First-principles data

We ran ωB97M-V/C-PCM//B3LYP-D4 on Si–Si bond scission by OH⁻ in water for the silicon model cluster Si(OH)3–Si(SiH3)3 (3 further explicit waters, etchant at 1 mol/L, associative path) (remark: this method missed its lab check; the change with temperature is unreliable) and found that its log10 of the reaction rate per bond in 1/s from the Eyring equation at 80 °C with 1 M etchant is 5.4.

We ran r2SCAN-D4/SMD//B3LYP-D4 on the aqueous cleavage of the Ti-N bond of Ti(OOH)(OH)2-NHTi(OH)3 (a cluster model of titanium nitride in peroxide) by HF2⁻ (3 further explicit waters, etchant at 1 mol/L, a path on which the metal first binds the new group) (remark: this method missed its lab check; the change with temperature is unreliable; a structure keeps a stray imaginary mode; rough, as its top isn't a saddle; the metal has fewer neighbors than in many solids, so may react far more easily than its film; the metal may hold too few waters; ωB97M-V's barriers on metals are below measured ones; forms with a further bridge, which can be much lower, were left out) and found that its log10 of the reaction rate per bond in 1/s from the Eyring equation at 80 °C with 1 M etchant is 10.7.

When the aqueous cleavage of the Si-O bond of Si(OH)3-OSO2OH (a cluster model of SiO2 in sulfuric acid) by HO2⁻ (keeping its O-O bond) (3 further explicit waters, etchant at 1 mol/L, associative path) is calculated with PBE0-D3(BJ)/SMD//B3LYP-D4 (remark: this method missed its lab check; the change with temperature is unreliable), the log10 of the reaction rate per bond in 1/s from the Eyring equation at 80 °C with 1 M etchant is 5.2.

When the aqueous cleavage of the Si-As bond of SiF3-AsH2 (a cluster model of arsenic-doped silicon) by F⁻ (3 further explicit waters, etchant at 1 mol/L, associative path) is calculated with DLPNO-CCSD(T)/CBS//B3LYP-D4 plus ωB97M-V/SMD solvation (remark: this method missed its lab check; the change with temperature is unreliable), the log10 of the reaction rate per bond in 1/s from the Eyring equation at 80 °C with 1 M etchant is 5.6.